Calculated properties

* LuInTe (P4/nmm): r2SCAN+rVV10 heat of formation -0.88 eV atom⁻¹
* Tl3AgTe2 (P21/c): r2SCAN+rVV10 (remark: without LO-TO splitting) highest phonon wavenumber at q = 0 (without LO–TO splitting) 123 cm-1
* LaRu2In2B (P4/mmm): r2SCAN meta-GGA heat of formation -0.45 eV atom⁻¹
* LiNbSi2P4 (P63/mmc): r2SCAN+rVV10 crystallographic density Dx 3.29 g cm⁻³, cohesive energy of the solid 4.50 eV atom⁻¹, total DOS at the Fermi energy 0.175 per eV per atom